Formula	Space group	Case	Functional	Result
SmSeF	R-3m	-	SevenNet-0 (machine-learned potential)	ΔH_f -2.70 eV atom⁻¹
magnesium mercury oxide (Mg2HgO3)	P2/m	at the lattice parameters of Mg2CdO3	r2SCAN meta-GGA	theoretical VBM–CBM gap 0.18 eV
CoPb2	C2/m	-	PET-OMat-S (machine-learned potential)	volume 22.8 Å³/atom
Rh-Au-Sn compound Rh4AuSn3	P4/mmm	-	r2SCAN meta-GGA	ΔH_f -0.30 eV atom⁻¹
Mn-Sn compound Mn3Sn	P63/mmc	[0001]–[1-100] shear strain: +1.2%	DFT (PBEsol)	mean nearest-neighbour (NN) spacing 2.494 Å; distance from manganese to the closest atom in its first coordination shell 2.429 Å; maximum first-shell Mn–neighbour separation r_max 2.937 Å
cesium rubidium copper antimonide (Cs4RbCuSb2)	R-3m	uniaxial [1-100] strain of -1%	DFT (PBEsol)	volume 42.1 Å³/atom
CSe2	P42/mnm	at 1 gigapascals	PET-OMat-S+D3(BJ) (machine-learned potential)	H − H(R-3c) 13.59 meV atom⁻¹
V-Cr-Mo compound VCr4Mo2	R-3m	-	DFT (PBEsol)	volume 12.6 Å³/atom